Computed values

Compound; System; Method; Remark; In 1s BE shift (initial state only) vs. mean In BE of the defect-free film [eV]; In 1s binding energy shift without final-state effects, relative to the same atom in the absence of the defect [eV]
a-InGaZnO4 (cooling rate 270 K/ps); "In atom (bonded to 5 O; 2.87 Å from the defect) at an O vacancy (charge +2; the missing O was bonded to 1 In, 1 Ga and 1 Zn; nearest metals Ga at 1.7 Å, Zn at 2.4 Å, In at 2.9 Å, Zn at 3.1 Å and In at 3.6 Å)"; r²SCAN; "not checked against measurements; a learned potential made the glass; the structure isn't a minimum in HSE06; without the cell's charged background, about 0.2 eV higher per unit of positive charge; with the core hole its sign may differ"; 0.16; -0.09